Computed values

Formula; Symmetry; System; Theory; Remark; Result
Ba2HgAsSb; P21/m; (010) surface, 4.7 Å film; HSE06; -; surface energy 0.5 J/m2
orthorhombic Bi3InSe6; Cmc21, orthorhombic; -; r2SCAN+D3(BJ)-ATM; doubtful; hole mass (harmonic mean over directions) 0.517 m_e
rhombohedral Ti3Pd4; R-3, rhombohedral; -; PBEsol+DMFT; -; "largest lasting moment of a d shell in the paramagnet 0.264 μB; largest instantaneous moment of a d shell 1.643 μB"
VW; -; thin (001)-oriented layer, around 9 Å thick, {110} surface in the parent cubic setting, substitutional Hf on the outermost V sites; WC; -; density of states within about 0.2 eV of the Fermi level 0.994 states/eV per atom
rhombohedral GdZnPO; R-3m, rhombohedral; (11-20) surface plane, thickness t = 3.9 Å; HSE06; -; ionization energy 5.0 eV
rhombohedral TiV2NiSi2; R-3m, rhombohedral; (11-20) surface plane, thickness t = 5.5 Å; r²SCAN; doubtful; net magnetic moment 0.5 μB/atom
Pt4Ni5; C2/m; (110) surface, 13.3 Å film; PBEsol; -; "density of states within about 0.2 eV of the Fermi level 1.577 states/eV per atom; spin polarisation near the Fermi level -58.38 %; largest spin moment on one atom 0.845 μB"
Y2Pt2Bi; P4/mbm; neutral Y-on-Pt antisite, 30-atom cell, from the pure elements; PET-OMAD-S (machine-learned potential); -; formation energy 2.6 eV
monoclinic CoPt3Ni2Al6; C2/m, monoclinic; substitutional gallium on the aluminum site (Ga_{Al}) (next to 2 Co, 2 Ni and 4 Pt), site fraction 1/12; PBEsol; not the ground state; substitution energy 0.8 eV
hexagonal Y6GaAs2; P-62m, hexagonal; (10-10) surface plane, thickness t = 13.6 Å; PBEsol; -; density of states within about 0.2 eV of the Fermi level 1.299 states/eV per atom
tetragonal YRhAl5; P4/mmm, tetragonal; neutral rhodium vacancy (V_{Rh}), 56-atom simulation cell; r²SCAN; -; "mean outward shift of the defect site's first shell of neighbours -0.058 Å; largest shift of a host atom 0.072 Å"
rhombohedral CaZn; R-3m, rhombohedral; substitutional nickel on the zinc site (Ni_{Zn}), site fraction 1/14; HSE03; -; density of states within about 0.4 eV of the Fermi level 0.667 states/eV per atom
ThCr2Si2-type TbIr2Si2; -; (100) surface plane, thickness t = 8.1 Å; HSE06; -; calculated band gap 0.0 eV
orthorhombic Hf2ZrNi3Ga3; Amm2, orthorhombic; -; LDA; -; density of states within about 0.4 eV of the Fermi level 0.450 states/eV per atom
orthorhombic Ni3Al; Pmmn, orthorhombic; (100) surface plane, thickness t = 6.1 Å; MS-PBEl; -; work function 4.9 eV
BaHfAs2; P63/mmc; -; LDA; doubtful: it includes the strain energy of another functional's geometry; formation energy -1.1 eV/atom
SrPbSe2; P4/mmm; (110) surface, 12.3 Å film; PBEsol; -; ionization energy 4.3 eV
Ir2CoAl; -; thin (11-20)-oriented layer, approx. thickness 8 Å, Ag instead of the outermost Al; HSE06; doubtful; work function 4.6 eV
La3Ag4Sn2Ge2; C2/m; Al substituting for Sn, 1 in 6; HSE06; -; density of states within about 0.4 eV of the Fermi level 0.260 states/eV per atom
rhombohedral BaCoF6; R-3m, rhombohedral; -; PBEsol; -; "density of states within about 0.4 eV of the Fermi level 0.526 states/eV per atom; spin polarisation near the Fermi level -89.43 %; largest spin moment on one atom 0.744 μB"
orthorhombic Sr3SeTe2; Immm, orthorhombic; (001) surface plane, thickness t = 13.8 Å; GW (G0W0 from PBEsol); -; calculated band gap 3.0 eV
triclinic Ge6STe5; P1, triclinic; -; LDA; -; "calculated widest gap near the Fermi level 0.272 eV; calculated gap between filled and empty levels 0.272 eV"
rhombohedral FePt2Au; R-3m, rhombohedral; -; PET-OMat-S (machine-learned potential); without LO-TO splitting; highest zone-center phonon frequency 268 cm-1
tetragonal Ta5RhPt4; P4/mmm, tetragonal; (101) surface plane, thickness t = 11.1 Å; mBEEF; -; work function 4.6 eV